We ran LAK on r2SCAN geometries on a Zn atom (bonded to 4 O; 3.57 Å from the defect) at an O vacancy (charge 0; the missing O was bonded to 1 Ga and 3 Zn; nearest metals Ga at 1.6 Å, Zn at 1.8 Å, Zn at 1.8 Å, Zn at 3.1 Å and Ga at 3.4 Å) in amorphous InGaZnO4 (cooled at 3 K/ps) (remark: such values missed their lab check; a learned potential made the glass; the sign means little, as η is near 1) and found that its ⁶⁷Zn quadrupole coupling C_Q (eQV_zz/h) is 14.9 MHz.